r²SCAN+D3(BJ) gives Hf2PtSe3STe2 (space group Cm) (under biaxial strain of +3% in the (001) plane, other dimensions fixed) a strain energy per atom of 17.85 meV per atom and a mean in-plane stress σ_∥ (positive = tensile) of 3.564 GPa.
PBEsol gives Ba2Ca2O2SeTe (space group P3m1) a conduction-band effective mass of 0.34 m₀.
SOGGA predicts that Ga2NSb (space group Pmc2_1) (under 2 GPa) has a V/N of 17.9 Å³ per atom.
PET-OMat-S (machine-learned potential) gives TiIr2Ga (space group P4/mmm) an elastic stiffness constant C44 of 71.74 GPa, a Poisson's ratio (Voigt–Reuss–Hill average) of 0.333, a polycrystalline longitudinal sound velocity of 4.756 km/s, a S-wave velocity of the polycrystalline material of 2.380 km/s and an elastic Debye temperature θ_D of 324.4 K.
PBEsol gives LiCdAlTe3 (space group Cm) a conduction-band effective mass of 0.18 m₀.
MACE-MPA-0 (machine-learned potential) gives Nb6RhNi (space group Pm-3) a polycrystalline longitudinal sound velocity of 5.836 km/s, a S-wave velocity of the polycrystalline material of 2.991 km/s and an elastic Debye temperature θ_D of 389.3 K.
r²SCAN+D3(BJ)-ATM gives KLiNb2O6 (space group R3m) a harmonic mean of the directional hole effective masses of 1.586 m₀.
r²SCAN gives Mn5Fe (space group P-62m) (sheared by +3.38% between the [11-20] and [1-100] axes) (remark: without LO-TO splitting) a top zone-centre optical mode of 295 1/cm.
r²SCAN+D3(BJ) gives GaSe2 (space group P-1) a V/N of 25.7 Å³ per atom.
LDA+SOC gives Ga3InAs2Sb2 (space group Pmm2) a lowest zone-center optical phonon frequency (negative if imaginary) of 41.60 1/cm.
BLYP+D3 gives elemental fluorine (F) (space group R-3m) (under 4.5 GPa) a V/N of 11.7 Å³ per atom.
r²SCAN predicts that CaZrGe2O7 (space group C2) has a calculated energy gap of 4.86 eV.
PBEsol gives Co3Ag2Ni3 (space group P3m1) a N(E) within ~0.2 eV of E_F of 1.063 states/eV per atom, a spin polarization near the Fermi level of -68.18 %, a shear modulus (VRH average) of 66.52 GPa, an E_Hill of 178.5 GPa, an elastic stiffness constant C11 of 320.3 GPa and an elastic stiffness constant C12 of 159.4 GPa.
PBEsol predicts that Heusler MnCo2Ge (biaxially strained by -1.5% in the (001) plane) has a N(E) within ~0.2 eV of E_F of 0.318 states/eV per atom, an average Fermi velocity of 5.051 10⁵ m/s, a spin polarization near the Fermi level of 94.68 %, a maximum site-projected spin moment of 2.970 μB, a strain energy per atom of 4.442 meV per atom and a mean in-plane stress σ_∥ (positive = tensile) of -4.169 GPa. Experimentally, unstrained MnCo2Ge (L21, Fm-3m) has an ordered moment of 3.6 μB (for Mn).
PET-MAD-S 1.6 (machine-learned potential) gives Cs2CdCl3I (space group I4mm) (remark: without LO-TO splitting) a top zone-centre optical mode of 216 1/cm.
r²SCAN+D3(BJ) gives GaB3N4 (space group P-43m) a V/N of 7.2 Å³ per atom.
r²SCAN gives MgLa2N2 (space group I4/mmm) a heat of formation of -1.16 eV per atom.
HSEsol predicts that Ge (space group R-3m) (remark: doubtful) has a N(E) within ~0.4 eV of E_F of 0.297 states/eV per atom and a maximum zone-centre phonon frequency ω_max of the modelled cell of 202.3 1/cm.
SevenNet-0 (machine-learned potential) predicts that InAl3AsSb3 (space group Cm) (biaxially strained by +1% in the (001) plane) has a strain energy per atom of 1.224 meV per atom and a mean in-plane stress σ_∥ (positive = tensile) of 0.660 GPa.
r²SCAN predicts that Mn3Si (space group Pm-3n) (remark: doubtful) has a Poisson's ratio (Voigt–Reuss–Hill average) of 0.391, a polycrystalline longitudinal sound velocity of 7.343 km/s, a S-wave velocity of the polycrystalline material of 3.109 km/s and an elastic Debye temperature θ_D of 465.9 K.
AM05 gives CuCNS (space group P63mc) a mean electronic dielectric constant ε_∞ of 4.778, an orientationally averaged refractive index in the long-wavelength limit of 2.186 and a signed birefringence (n_ε − n_ω) of 0.558.
PET-OMat-S (machine-learned potential) gives AgPbInS3 (space group Cm) a V/N of 28.1 Å³ per atom.
PBEsol gives Zn3Ir (space group I4/mmm) an in-plane ρλ product of 12.36 10⁻¹⁶ Ω m² and a ρλ along the c-axis of 11.41 10⁻¹⁶ Ω m².
PBEsol gives ZrAl (space group Cmcm) (in the unit cell of ZrSi) a N(E) within ~0.2 eV of E_F of 0.783 states/eV per atom.
LDA gives B2NP (space group Pmc2_1) (biaxially strained by +3.6% in the (001) plane) a strain energy per atom of 40.54 meV per atom and a mean in-plane stress σ_∥ (positive = tensile) of 20.04 GPa.
PBEsol+DMFT predicts that Mg2CoSn (space group P6_3/mmc) has a largest long-lived d-shell local moment in the paramagnetic state of 0.202 μB, a largest instantaneous d-shell magnetic moment of 1.323 μB and a quasiparticle mass enhancement of 1.373.
HSE06 gives KCuC2 (space group P4/mmm) a calculated energy gap of 3.03 eV.
OFR2 predicts that TaNb3AsSb3 (space group Pmm2) has a heat of formation of -0.27 eV per atom.
optPBE-vdW predicts that HfCo2Cu (space group P4/mmm) (in the unit cell of HfRh2Cu) has a net magnetization of 0.21 μB/atom.
r²SCAN predicts that Zr2Ta2Rh (space group I4/mmm) has a lattice parameter along the a axis of 3.333 Å, a unit-cell edge length c of 16.82 Å, a mass per unit volume of 11.50 g/cc and a ⟨d_NN⟩ of 2.838 Å.
r²SCANh gives chalcopyrite GaAlAs2 (space group I-42d) a calculated energy gap of 2.23 eV.
BEEF-vdW predicts that InGa2Al3Sb6 (space group P3m1) (under 1 GPa) has a calculated energy gap of 0.00 eV.